Computed values

monoclinic Na3AgBr3I [Cm, monoclinic]
functional: HSE06
remark: doubtful: it includes the strain energy of another functional's geometry
formation energy referenced to the I-42m phases of Ag4Br3I and Na4Br3I: -0.607 meV per atom